Calculated properties

formula & space group & functional & volume [Å³ per atom] \\
\hline
Ba₂Mg₆Si₂Ge & Imm2 & DFT-r2SCAN & 26.0 \\